DFT results

- monoclinic Rb3Sc3Po2Se4 [C2/m]: r²SCAN volume 30.8 Å³ per atom
- PdTi4Te8 [P3m1]: r²SCAN calculated band gap 0.00 eV
- cubic CsK2BiO3 [P213]: HSE formation energy -1.33 eV per atom
- tetragonal Ta2Ir2AlSb [I-42d]: GGA-PBEsol magnetic moment 0.00 μB per atom
- B20 CoGe: r²SCAN bulk modulus 154 GPa
- tetragonal Ir2HgAs2 [I4/mmm]: r²SCAN density 10.03 g/cm³, cohesive energy 4.27 eV/atom, states at Fermi level 0.166 per eV per atom
- monoclinic Ti2V3C4 [C2/m], H(i) center: r²SCAN binding energy of one added H atom 0.54 eV, volume that one added H atom takes up 0.3 Å³, change of the cell's net moment with one H atom added 0.00 μB
- LiCuHf2N2Se2 [P2/m]: HSE calculated band gap 1.50 eV
- monoclinic LaBiMg17O20 [P21/m]: r²SCAN+U volume 10.4 Å³ per atom
- (001)-oriented tetragonal Mg5RhPd5Pb surface [P4/mmm]: r²SCAN surface energy 0.64 J/m²
- triclinic Si39BC39As [P1]: r²SCAN energy above competing phases 33 meV/atom
- ZnGaON [Pmn21]: r²SCAN density 5.67 g/cm³, energy above competing phases 43 meV/atom, cohesive energy 4.10 eV/atom
- orthorhombic SmYGe2 [Pmn21]: r²SCAN (remark: 4f levels left out) calculated band gap 0.00 eV
- (10-14)-oriented trigonal Dy5Co(BO3)6 surface [P-3], on: cation: r²SCAN adsorption energy of H2O on a metal or metalloid ion -1.36 eV, adsorption energy of NH3 on a metal or metalloid ion -1.79 eV, adsorption energy of H2O on a metal or metalloid ion less that of NH3 0.43 eV
- cubic Ca6Mg19Sn4 [F-43m]: a learned potential, on a structure that the potential relaxed and DFT didn't volume by a learned potential, on a structure that it relaxed and DFT didn't 26.01 Å³ per atom, formation energy by a learned potential, on a structure that it relaxed and DFT didn't -0.138 eV per atom, energy above rivals by a learned potential, on a structure that it relaxed and DFT didn't 147 meV per atom
- cubic Lu3AsSe3 [I4132]: r²SCAN calculated band gap 0.74 eV
- orthorhombic Al2CS [Pna21]: r²SCAN+rVV10 magnetic moment 0.00 μB per atom
- Ag4ScSn3Te8 [R-3m], (01-12) surface, slab: large: the study of adsorption in BEEF-vdW (on RPBE's structures) spread of the adsorption energy of H over BEEF-vdW's ensemble 0.21 eV
- Co2RhPt2 [I4/mmm]: r²SCAN density 15.00 g/cm³, cohesive energy 5.32 eV/atom, states at Fermi level 0.719 per eV per atom
- tetragonal Ca3CdO4 [P4/mmm]: r²SCAN+rVV10 volume 13.4 Å³ per atom
- orthorhombic CaInN [Pmma]: r²SCAN bulk modulus 51 GPa
- Mo3Au2N2 [P63/mmc]: r²SCAN formation energy -0.20 eV per atom
- (01-12)-oriented trigonal Ac4O5Te surface [P-3m1]: r²SCAN surface energy 0.53 J/m²
- orthorhombic Sn2TeSe [Pmc21]: r²SCAN+rVV10 calculated band gap 0.68 eV